DFT results

crystal, space group, method, shear modulus [GPa], E-modulus [GPa]
cubic SiN2, Pa-3, r²SCAN+rVV10, 372, 827
Ni2In-type MnPtGa, -, DFT (r2SCAN), 49, 132